Computed values

| compound | symmetry | theory | remark | result |
|---|---|---|---|---|
| ordered BeTe0.75Se0.25 | #38 | r²SCAN+D3(BJ) | - | E_f -0.46 eV atom⁻¹ |
| CdIrNiPb | #216 | SevenNet-0 (machine-learned potential) | without LO-TO splitting | top zone-centre optical mode 125 cm⁻¹ |